{"formula": "MgPb₄Se₅", "sg": "#12", "xc": "optB88-vdW", "remark": "doubtful: it includes the strain energy of another functional's geometry", "E_f [eV/atom]": -0.78}
{"formula": "Rh6SnPb", "sg": "Cmmm", "xc": "SOGGA", "E_f [eV/atom]": -0.11}
{"formula": "Ge₂MoSi₄Ti₂", "sg": "#21", "xc": "mBEEF", "remark": "doubtful: it includes the strain energy of another functional's geometry", "E_f [eV/atom]": -0.39}
{"formula": "4H-BaRuO3", "sg": "P63/mmc", "xc": "DFT (PBEsol)", "E_f [eV/atom]": -1.91}